Simulation summary

formula & case & functional & remark & oxygen-17 quadrupolar coupling C_Q [MHz] & EFG asymmetry parameter η \\
\hline
non-crystalline InGaZnO$_{4}$ formed by cooling at 3 kelvin per picosecond & O atom (bonded to 1 In, 1 Ga and 1 Zn; 3.27 Å from the defect) (the lower in coupling of 2 such) at an O vacancy (charge 0; the missing O was bonded to 1 In, 1 Ga and 2 Zn; nearest metals Zn at 1.4 Å, Zn at 1.7 Å, In at 2.3 Å, Ga at 2.7 Å and Ga at 3.1 Å) & r²SCAN & such values missed their lab check; a learned potential made the glass; includes a lasting rearrangement of the glass & 3.15 & 0.26 \\